Calculations on YSbV2O8 (P2) with DFT-LDA yield an electron effective mass m* of 1.97 mₑ. With HSE, we obtain for LiBa2AgSb2 (P-6m2) an electron effective mass m* of 0.31 mₑ. With DFT-LDA, we obtain for SrHOI (P63mc) an electron effective mass m* of 0.31 mₑ. With r2SCAN+D4, we obtain for Rb3ClI2 (P-3m1) an electron effective mass m* of 0.37 mₑ. Calculations on half-Heusler ZrPtPb with r²SCAN yield an electron effective mass m* of 0.80 mₑ. With GGA-PBEsol, we obtain for MgBeSe2 (Cm) (remark: doubtful) an electron effective mass m* of 0.43 mₑ. With r2SCAN+D4, we obtain for RbSrCaO6I (R3) an electron effective mass m* of 0.60 mₑ. Calculations on Sr4SbPBr2 (I-4m2) with GLLB-SC yield an electron effective mass m* of 0.44 mₑ. With GGA-PBEsol, we obtain for ScIn2AlN4 (C2/m) an electron effective mass m* of 0.19 mₑ. With DFT-LDA, we obtain for BaCu2O4 (I4_1/a) (remark: doubtful) an electron effective mass m* of 6.01 mₑ. Calculations on Al6PAs5 (C222) with r2SCAN+D4 yield an electron effective mass m* of 0.31 mₑ. With r²SCAN, we obtain for CsBeAs (C2/m) an electron effective mass m* of 0.73 mₑ.